- Zr3Ti2Ag [P4/mmm, No. 123]: GGA-PBEsol near-Fermi-level density of states (DOS, window half-width ≈ 0.2 eV) 1.187 states/eV per atom, isotropic shear modulus μ (Hill approximation) 42.59 GPa, aggregate Young's modulus Y (VRH) 112.9 GPa, elastic modulus C11 165.5 GPa, elastic modulus C12 59.18 GPa, elastic modulus C13 94.21 GPa